Simulation summary

| Formula | Case | Functional | Remark | Result |
|---|---|---|---|---|
| Si<sub>0.59</sub>Sr<sub>0.24</sub>La<sub>0.17</sub>O<sub>0.945</sub>N<sub>0.487</sub> glass | - | r2SCAN+rVV10 | a learned potential made the glass; this method failed its lab check; its conductivities tend to be low | 100 K thermal conductivity by the Allen-Feldman (AF) method 0.344 W/(m·K); 150 K thermal conductivity by the Allen-Feldman (AF) method 0.458 W/(m·K); 200 K thermal conductivity by the Allen-Feldman (AF) method 0.537 W/(m·K); 250 K thermal conductivity by the Allen-Feldman (AF) method 0.595 W/(m·K); 400 K thermal conductivity by the Allen-Feldman (AF) method 0.696 W/(m·K); 500 K thermal conductivity by the Allen-Feldman (AF) method 0.731 W/(m·K) |
| amorphous In40Ga26Sn23Zn11 oxide | - | r2SCAN+rVV10 | a learned potential made the glass | dielectric constant (electronic part) 4.22; ε<sub>s</sub> 15.9 |
| amorphous Fe60Ni21Zr19 | - | r2SCAN | a learned potential made the glass | gravimetric density 7.690 g/cm3; mean coordination 12.495; average bond length d<sub>avg</sub> 2.690 Å; formation energy -0.018 eV/atom |
| (SnO<sub>2</sub>)<sub>0.765</sub>(In<sub>2</sub>O<sub>3</sub>)<sub>0.167</sub>(Al<sub>2</sub>O<sub>3</sub>)<sub>0.068</sub> glass | - | r2SCAN+rVV10 | a learned potential made the glass | specific mass 6.36 g/cm3 |
| amorphous As40Se40Te20 | - | r2SCAN+rVV10 | a learned potential made the glass | specific mass 4.79 g/cm3 |
| amorphous Ni60Fe34Cu6 | - | r2SCAN | a learned potential made the glass; some cells are partly ordered | phonon heat capacity C<sub>v</sub>(500 K) in the harmonic approximation 0.418 J/g·K; phonon heat capacity C<sub>v</sub>(600 K) in the harmonic approximation 0.421 J/g·K |
| 66.8SiO<sub>2</sub>·33.2Li<sub>2</sub>O glass | - | r2SCAN+rVV10 | a learned potential made the glass | dielectric constant (electronic part) 2.38; ε<sub>s</sub> 6.48 |
| O<sub>57.14</sub>Al<sub>28.57</sub>Mg<sub>14.29</sub> glass | C substituting for O (C<sub>O</sub>), averaged over sites, E<sub>F</sub> = E<sub>VBM</sub>, chemical potentials from graphite and the O<sub>2</sub> molecule | r2SCAN | the same calculation in HSE06 failed its lab check; a learned potential made the glass | formation energy of the +2 charge state 5.30 eV; formation energy of the +1 charge state 6.93 eV; formation energy of the 0 charge state 9.02 eV; formation energy of the -1 charge state 11.28 eV; formation energy of the -2 charge state 14.49 eV |
| amorphous Si48Sr47Ti5 oxynitride with 39% N | - | a learned potential | - | specific mass 3.722 g/cm3; total atomic number density 66.767 atoms/nm³; mean cation co-ordination number 5.343 |
| amorphous TiO2 | Cr on Ti's site | HSE06 | this method failed its lab check; a learned potential made the glass; the carrier often lies away from the defect | CTL standard deviation across sites, (-1/-2), relative to E<sub>VBM</sub> 0.27 eV |
| Ge<sub>31</sub>Se<sub>57</sub>S<sub>12</sub> glass (at.%) | - | r2SCAN+rVV10 | a learned potential made the glass; this method failed its lab check; its conductivities tend to be low | 600 K thermal conductivity by the Allen-Feldman (AF) method 0.156 W/(m·K) |
| amorphous Co75B20Ni5 | - | r2SCAN | a learned potential made the glass | phonon heat capacity C<sub>v</sub>(100 K) in the harmonic approximation 0.226 J/g·K; phonon heat capacity C<sub>v</sub>(150 K) in the harmonic approximation 0.321 J/g·K; phonon heat capacity C<sub>v</sub>(200 K) in the harmonic approximation 0.377 J/g·K; phonon heat capacity C<sub>v</sub>(250 K) in the harmonic approximation 0.413 J/g·K; phonon heat capacity C<sub>v</sub>(300 K) in the harmonic approximation 0.437 J/g·K; phonon heat capacity C<sub>v</sub>(400 K) in the harmonic approximation 0.464 J/g·K |